Simulation summary

When a neutral missing Zr atom in rocksalt zirconium nitride (N-rich limit, 32-atom supercell) is calculated with LDA (remark: doubtful: it includes the strain energy of another functional's geometry), the defect formation energy is -0.2 eV.
We ran PBE on a neutral missing Ge atom (site 4 of 6) in Sn5SiGe6 (P3m1) (relative to the pure elements, supercell of 36 atoms) (remark: doubtful: it includes the strain energy of another functional's geometry) and found that its defect formation energy is 0.5 eV.
When a neutral missing Si atom (site 4 of 4) in Si4Ge3Sn (P3m1) (relative to the pure elements, supercell of 32 atoms) is calculated with PBEsol, the defect formation energy is 2.3 eV.
When neutral interstitial H in NaFeAs (sodium iron arsenide) (P4/nmm) (relative to the pure elements, supercell of 24 atoms) is calculated with PBEsol, the defect formation energy is 0.3 eV.
When a neutral Li interstitial in Hf3S2Se3Te (P3m1) (36-atom cell, from the pure elements) is calculated with PET-OMat-S (machine-learned potential) (remark: doubtful: it includes the strain energy of another functional's geometry), the defect formation energy is -1.4 eV.
When a neutral missing Si atom (next to 2 Ge and 2 Si) in GeSi5 (Imm2) (Si-rich limit, 30-atom supercell) is calculated with r2SCAN (remark: doubtful: it includes the strain energy of another functional's geometry), the defect formation energy is 3.7 eV.
When a neutral missing As atom (site 3 of 7) in GaAl6As7 (gallium aluminum arsenide) (Cm) (relative to the pure elements, supercell of 42 atoms) is calculated with PBE+D4 (remark: doubtful: it includes the strain energy of another functional's geometry), the defect formation energy is 3.5 eV.
We ran PBEsol on a neutral missing Ge atom (site 1 of 7) in Ge7Si3 (Cm) (Ge-rich limit, 30-atom supercell) and found that its defect formation energy is 2.1 eV.
When a neutral missing O atom (site 2 of 4) in GeSiO4 (P2_1) (relative to the pure elements, supercell of 24 atoms) is calculated with PBEsol+D3(BJ) (remark: doubtful: it includes the strain energy of another functional's geometry), the defect formation energy is 3.0 eV.
We ran LAK on a neutral In-on-Ga antisite defect in CuAu-ordered GaInSb2 (P-4m2) (relative to the pure elements, supercell of 32 atoms) (remark: doubtful: it includes the strain energy of another functional's geometry) and found that its defect formation energy is 0.0 eV.
When a neutral missing Sn atom (site 5 of 5) in MgSn5O6 (magnesium tin oxide) (Cm) (relative to the pure elements, supercell of 36 atoms) is calculated with MACE-MPA-0+D3(BJ) (machine-learned potential), the defect formation energy is 2.3 eV.
We ran SevenNet-l3i5 (machine-learned potential) on a neutral N interstitial in epsilon-Ti2N (P42/mnm) (24-atom cell, Ti-rich) and found that its defect formation energy is 2.4 eV.
We ran PBEsol on a neutral missing Ni atom (11-fold site) in PtNi3Si4 (platinum nickel silicide) (Amm2) (relative to the pure elements, supercell of 32 atoms) and found that its defect formation energy is 1.9 eV.
When a neutral Si-on-Be antisite in chalcopyrite BeSiAs2 (I-42d) (32-atom cell, from the pure elements) is calculated with r²SCAN+D3(BJ) (remark: doubtful: it includes the strain energy of another functional's geometry), the defect formation energy is 2.7 eV.
When a neutral missing O atom (site 5 of 6) in MgZnO2 (magnesium zinc oxide) (P3m1) (relative to the pure elements, supercell of 36 atoms) is calculated with PW91 (remark: doubtful: it includes the strain energy of another functional's geometry), the defect formation energy is 5.4 eV.
When a neutral missing N atom in Ti4C3N (R-3m) (relative to the pure elements, supercell of 32 atoms) is calculated with PET-OMat-S (machine-learned potential), the defect formation energy is 2.8 eV.
We ran r²SCAN+rVV10 on a neutral missing N atom (site 1 of 6) in ScGa3Al2N6 (scandium gallium aluminum nitride) (Cm) (relative to the pure elements, supercell of 36 atoms) (remark: doubtful: it includes the strain energy of another functional's geometry) and found that its defect formation energy is 5.2 eV.
We ran MACE-MPA-0 (machine-learned potential) on a neutral missing O atom (3-fold site) in Al2InGaO6 (aluminum indium gallium oxide) (R3) (relative to the pure elements, supercell of 40 atoms) and found that its defect formation energy is 6.1 eV.
When a neutral Nb-on-vanadium antisite defect in V2Nb2CN3 (Imm2) (relative to the pure elements, supercell of 32 atoms) is calculated with PBE (remark: doubtful: it includes the strain energy of another functional's geometry), the defect formation energy is 0.2 eV.
We ran r²SCAN+D3(BJ)+SOC on a neutral missing Se atom (site 2 of 6) in In8TeSSe6 (Cm) (relative to the pure elements, supercell of 32 atoms) (remark: doubtful: it includes the strain energy of another functional's geometry) and found that its defect formation energy is 2.8 eV.
When a neutral missing C atom (site 5 of 6) in PbSi5C6 (P3m1) (relative to the pure elements, supercell of 36 atoms) is calculated with PBE+D3 (remark: doubtful: it includes the strain energy of another functional's geometry), the defect formation energy is 4.4 eV.
When a neutral missing Ga atom in CuPt-ordered GaInAs2 (relative to the pure elements, supercell of 28 atoms) is calculated with MACE-MPA-0 (machine-learned potential), the defect formation energy is 1.9 eV.
We ran SCAN on a neutral Na-on-Nb antisite defect in Na2TaNbO6 (sodium tantalum niobium oxide) (R-3) (relative to the pure elements, supercell of 40 atoms) (remark: doubtful: it includes the strain energy of another functional's geometry) and found that its defect formation energy is 14.0 eV.
When neutral interstitial O in ScNbO4 (scandium niobate) (P2_1) (relative to the pure elements, supercell of 24 atoms) is calculated with PBE, the defect formation energy is 0.4 eV.